Simulation summary

1. monoclinic ScCu₄In₃O₈ in C2/m: MACE-MPA-0 (machine-learned potential) bulk modulus 113 GPa
2. cubic YAg₃B in Pm3̄m: PBE volume 18.1 Å³/atom
3. cubic Cs₂NaFeF₆ in Fm3̄m, -3% biaxial strain parallel to (001): PBEsol largest spin moment on one atom 4.114 μB, energy relative to the unstrained cell 7.460 meV/atom, mean in-plane stress, positive in tension -2.356 GPa
4. orthorhombic CaZrMn₂Co₂ in Imm2: PBEsol volume 14.4 Å³/atom
5. monoclinic Hf₂W₂NbN₅ in Cm, at the lattice parameters of Hf₂Ti₂NbN₅: LDA density of states within about 0.2 eV of the Fermi level 0.291 states/eV per atom
6. hexagonal FeZnO₂ in P6̄m2: vdW-DF-cx (remark: not the ground state) density of states within about 0.2 eV of the Fermi level 0.751 states/eV per atom, mean Fermi velocity 1.682 10⁵ m/s, spin polarisation near the Fermi level -96.38 %, largest spin moment on one atom 3.632 μB
7. trigonal CdZn₅STe₅ in P3m1: Stillinger-Weber (force field) (remark: without LO-TO splitting) top optical phonon 391 cm-1
8. trigonal Nb₂CN in P3̄m1, +2% biaxial strain parallel to (0001): PBE volume 11.3 Å³/atom
9. tetragonal Be₃ZnO₄ in I4̄2m, (001) plane strained biaxially by +1.5%, remaining dimensions unchanged: PBEsol mean distance to the nearest neighbour 1.712 Å, shortest distance from O to its first shell of neighbours 1.669 Å, longest distance from O to its first shell of neighbours 1.704 Å
10. orthorhombic In₂Ga₃TiSb₆ in Pmm2: PBEsol density of states within about 0.4 eV of the Fermi level 0.312 states/eV per atom, spin polarisation near the Fermi level 60.15 %, largest spin moment on one atom 0.705 μB
11. monoclinic BaPbZr₂O₆ in Cm: LDA (remark: doubtful) hole mass (harmonic mean over directions) 1.607 m_e
12. tetragonal Pb₂NbZrO₆ in P4/mmm: rVV10 (remark: doubtful: it includes the strain energy of another functional's geometry) energy of formation -2.43 eV/atom